Calculated properties

crystal & space group & theory & result \\
\hline
NaTlBi$_{4}$ & Pmmm & r2SCAN+rVV10 & ρ 9.49 g/cc; E$_{hull}$ (compound itself excluded from the hull) 43 meV atom⁻¹; cohesive energy 2.36 eV atom⁻¹; DOS at the Fermi level 0.45 per eV per atom \\
KNbO$_{2}$F & P4/mmm & r²SCAN & net magnetic moment μ 0.00 Bohr magnetons per atom \\
LiAgSe & P6$_{3}$/mmc & r2SCAN+D4 & ρ 5.63 g/cc; E$_{hull}$ (compound itself excluded from the hull) 158 meV atom⁻¹ \\
Mo4Sb6Te17 & P312 & r2SCAN+rVV10 & net magnetic moment μ 0.00 Bohr magnetons per atom \\